Calculated properties

formula, case, theory, remark, result
low-cristobalite SiO2(101) carrying 4.9 non-geminal silanols per nm², "one impact of a neutral 25 eV Ar atom, perpendicular impact on a slab at 0 K, lateral offsets of 0.60 Å from H lying 0.1 Å above the uppermost host atom and 1.31 Å from O lying 0.3 Å below it, depth positive below that atom", r²SCAN molecular dynamics, "the total energy wasn't well conserved; one trajectory, not a mean", slab kinetic energy at 33.9 fs 7.93 eV; slab kinetic energy at 42.4 fs 8.10 eV; slab kinetic energy at 63.4 fs 6.44 eV; slab kinetic energy at 94.3 fs 9.09 eV; slab kinetic energy at 137.4 fs 9.82 eV; slab kinetic energy at 218 fs 7.26 eV
"aminated monoclinic HfO2(001), with 3.8 bridging NH2 and 3.8 bridging OH per nm², after adding 3.8 HF per nm²", "one impact of a neutral 25 eV Ar atom, incident along the normal, on a line that passes 0.12 Å from F 0.3 Å above the top and 1.94 Å from Hf 0.8 Å below the top, slab at 0 K, depths below the host's highest atom, negative above it", r²SCAN molecular dynamics, "the total energy wasn't well conserved; one trajectory, not a mean", slab kinetic energy at 292 fs 7.66 eV; slab kinetic energy at 373 fs 6.60 eV
β-Si3N4(0001) with 6.0 NH2 and 6.0 NH per nm², "one impact of a neutral 25 eV Ar atom, incident along the normal, on a line that passes 1.55 Å from H 0.1 Å above the top and 0.40 Å from H 0.8 Å below the top, slab at 0 K, depths below the host's highest atom, negative above it", r²SCAN molecular dynamics, "one trajectory, not a mean", slab kinetic energy at 228 fs 4.96 eV